DFT results

compound & space group & functional & remark & energy of formation [eV/atom] \\
\hline
AlGa4N2As3 & #160 & r2SCAN+D3(BJ) & doubtful: it includes the strain energy of another functional's geometry & -0.3 \\
InNi2AgSb & #156 & vdW-DF-cx & - & 0.0 \\